DFT results

r2SCAN molecular dynamics gives one impact of a neutral 25 eV Cl atom on Si(100)-(2×1) surface with all dimers doubly occupied by F (one per dimer atom) (perpendicular incidence, target point 0.1 Å from the highest Si, line 0.59 Å from F lying 1.5 Å above the top and 0.10 Å from Si lying at the top, substrate at 0 K, depth zero at the host's highest atom and negative above it) (remark: one trajectory, not a mean) a distance of the incident particle from the nearest target atom 0.8 fs into the simulation of 3.22 Å, a distance of the incident particle from the nearest target atom 6.2 fs into the simulation of 2.60 Å, a distance of the incident particle from the nearest target atom 11.6 fs into the simulation of 2.00 Å, a distance of the incident particle from the nearest target atom 17.3 fs into the simulation of 1.49 Å, a distance of the incident particle from the nearest target atom 21 fs into the simulation of 1.35 Å and a distance of the incident particle from the nearest target atom 25.3 fs into the simulation of 1.52 Å. r2SCAN molecular dynamics predicts that one impact of a neutral 25 eV H atom on a-SiO2 with 1.4 free OH/nm² (target at 0 K, bombarded at normal incidence, line of incidence 0.34 Å from O (0.6 Å below the surface) and 1.46 Å from Si (1.2 Å below), depth zero at the highest host atom, negative on the vacuum side) (remark: one trajectory, not a mean; a learned potential made the glass) has a distance of the incident particle from the nearest target atom 5.2 fs into the simulation of 1.24 Å, a distance of the incident particle from the nearest target atom 6.2 fs into the simulation of 1.89 Å, a distance of the incident particle from the nearest target atom 15.8 fs into the simulation of 1.72 Å, a distance of the incident particle from the nearest target atom 26.4 fs into the simulation of 1.60 Å, a distance of the incident particle from the nearest target atom 37.8 fs into the simulation of 3.08 Å and a distance of the incident particle from the nearest target atom 48 fs into the simulation of 3.12 Å.